| compound | system | theory | remark | 0/-1 CTL relative to the In0.5Ga0.5As VBM [eV] |
|---|---|---|---|---|
| interstitial H near the interface of Al2O3 on As-terminated In0.5Ga0.5As(001) | 9.2 Å into the In0.5Ga0.5As from interface 1, the upper As-terminated (001) face of In0.5Ga0.5As against Al2O3, bonded to 1 As + 1 In at charge +1, bonded to 1 Ga at charge -1 | HISS | one site in one model; a metastable level in HSE06; its depth differs with its charge; the same calculation in HSE06 missed its lab check | 0.60 |